| compound | space group | case | method | volume [Å³/atom] |
|---|---|---|---|---|
| Ta2HfSi2C5 | P3m1 | - | r²SCAN+SOC | 12.9 |
| BeZn4S4Te | R3m | -1.2% uniaxial strain along [11-20] | HISS | 20.1 |
| InGa3N4 (indium gallium nitride) | P-43m, #215 | [110] axis strained uniaxially by +1% | r2SCAN meta-GGA | 12.5 |
| intermetallic Be4ZrTi | Immm, #71 | - | DFT (PBEsol) | 12.2 |
| BaPt2In2 | I4/mmm | at 3 GPa | r²SCAN+SOC | 23.4 |
| HfCoNiSi3 (hafnium cobalt nickel silicide) | R3m, #160 | (0001) in-plane biaxial strain of +1% | r2SCAN meta-GGA | 14.6 |
| Ba2AuO2Br | R-3m | - | vdW-DF2 | 29.0 |
| intermetallic Mg4AuCu | I422, #97 | - | r2SCAN meta-GGA | 18.9 |
| Ta5Fe | P4/mmm | -2.4% biaxial strain in the (100) plane | HSE06 hybrid DFT | 16.7 |
| Mg4ZnSe5 | R3m | - | PET-OMat-S (machine-learned potential) | 26.3 |
| AlLa2Y | P4mm | - | DFT (PBEsol) | 28.7 |
| SrAl2S4 | I422 | -1.6% biaxial strain in the (110) plane | HSE06 hybrid DFT | 23.2 |
| Cs2PtS2 | Immm | - | MACE-MPA-0+D3(BJ) (machine-learned potential) | 28.4 |
| cubic magnesium peroxide | - | (001) in-plane biaxial strain of -1.5% | optB88-vdW | 9.6 |
| CaGaPO | P3m1, #156 | - | TM | 17.7 |
| Nb2Ru2CN3 | P2/m, #10 | - | r2SCAN meta-GGA | 10.3 |